Computed values

r²SCAN on r²SCAN+rVV10 geometries run on clean (10-10) surface of AlN, Cl atom (bonded to Si; one of 2 alike) of intact adsorbed SiHCl3, at a coverage of 1.08/nm² (remark: partly dissociated, with a bond stretched by over 18%; at best metastable, as a reacted form is lower) finished: Q_Bader of Cl (ground state) = -0.73 e, q_Bader(Cl) with the core hole (hole charge included) = 0.01 e, Bader electrons gained by the adsorbate upon core-hole creation (overestimates the charge transfer) = 0.18
r²SCAN on r²SCAN+rVV10 geometries run on bare Ir(111) slab, Cl atom (bonded to Si) of intact adsorbed SiMe2Cl2, at a coverage of 0.98/nm² (remark: at best metastable, as a reacted form is lower; the hole is probably overscreened in this small cell; a charge-transfer final state, so the main line may lie higher) finished: q_Bader(Cl) with the core hole (hole charge included) = -0.06 e, Bader electrons gained by the adsorbate upon core-hole creation (overestimates the charge transfer) = 0.41
r²SCAN run on one additional Cl atom incorporated in an amorphous Ru37Ta37N26 matrix, in one cell, at the highest saddle of the easiest endless path, with nearby atoms Ru 2.25, Ru 2.26, Ru 2.33, Ru 2.37, Ru 2.44, Ta 2.47 Å away (remark: a learned potential made the glass) finished: AIM charge of Cl = -0.68 e, approximate V̄_Cl per atom = 24.4 Å3, max. displacement u_max of the host atoms (reached by Ru) = 0.74 Å
r²SCAN on r²SCAN+rVV10 geometries run on hydroxylated monoclinic HfO2(001) surface (7.6 bridging OH/nm²), Cl atom (bonded to Cl, and to Hf of the surface; accepting an H bond from O) of intact adsorbed Cl2, at a coverage of 0.95/nm² finished: Q_Bader of Cl (ground state) = -0.03 e